DFT results

amorphous InGaZnO4 of low density (4.75 g/cm³), O atom (bonded to 1 In and 2 Ga at 1.83 to 2.10 Å) (the lower in coupling of 2 such), defect-free, quenched sample 6 by HSE06 on r²SCAN geometries (remark: such values missed their lab check; a learned potential made the glass) => oxygen-17 quadrupolar coupling C_Q 4.87 MHz